Calculated properties

The (100) surface of half-Heusler HfIrSb (space group F-43m) (ending in half a plane of Ir over HfSb, from the bulk band edges) was studied in HSE06 hybrid DFT, where its electron affinity (EA) equals 2.9 eV.

the monoclinic BaCu2F8 (001) surface (space group C2) (terminated by F over F, from the bulk band edges) was studied in r2SCAN meta-GGA, where its electron affinity (EA) equals 8.0 eV.

the delafossite AgO2Yb (0001) surface (terminated by half a plane of Ag over O, from the bulk band edges) was studied in HSE06 hybrid DFT, where its electron affinity (EA) equals 1.2 eV.

The (11-20) surface of BaAg2MgV2O8 (space group P-3) (ending in half a plane of O over half a plane of O and O, from the bulk band edges) was studied in r2SCAN meta-GGA, where its electron affinity (EA) equals 3.1 eV.